Computed values

Crystal, Symmetry, Case, Theory, Remark, Result
SnReS4, P3m1, -, r2SCAN+rVV10, -, wavenumber of the lowest-lying optical phonon at the Brillouin zone centre (negative if imaginary) 25.49 1/cm
CaPbCl4, C2/m, -, rev-vdW-DF2, without LO-TO splitting, highest Γ-point phonon frequency 236 1/cm
Ti3MoC3N, R3m, "-2.25% biaxial strain in the (10-10) plane, other dimensions held", GGA-PBEsol, -, density of states N(E) averaged over approximately E_F ± 0.2 eV 0.353 states/eV per atom; E_strain 24.02 meV per atom; mean in-plane stress (negative in compression) -18.43 GPa
Sr4TaVN2O6, Amm2, -, GGA-PBEsol, doubtful, harmonic mean of the directional hole effective masses 1.019 m_e